- In₂PbTe₄ (I4̄): PBE with spin-orbit coupling VBM spin splitting (PBE) 67 meV, PBE spin splitting at the conduction band minimum 74 meV, valence-band valley splitting (PBE) 67 meV
- Cs₂HgK₄S₃ (R3m): PBE with spin-orbit coupling VBM spin splitting (PBE) 24 meV, PBE spin splitting at the conduction band minimum 327 meV, valence-band valley splitting (PBE) 24 meV